Simulation summary

compound & symmetry & method & result \\
\hline
CuNi3O4 & Cmmm & r2SCAN+U & volume per atom 9.3 A^3/atom \\
C₆H₄Cu₂N₂S₂ & Ama2, #40 & r2SCAN + spin-orbit coupling & VB spin splitting 0.00 meV; energy separation of the spin-split conduction bands 0.00 meV \\
chromium zirconium titanium sulfide (CrZrTi₂S₆) & R3, #146 & r2SCAN & chromium site moment 2.94 μB; zirconium site moment 0.06 μB \\
Pd₇Ag intermetallic & Fm-3m, #225 & r2SCAN & Im ε_inter at ħω = 0.5 eV 64; Im ε_inter at ħω = 0.75 eV 49; Im ε_inter at ħω = 1 eV 33; Im ε_inter at ħω = 1.25 eV 28; Im ε_inter at ħω = 1.5 eV 24; Im ε_inter at ħω = 2 eV 16 \\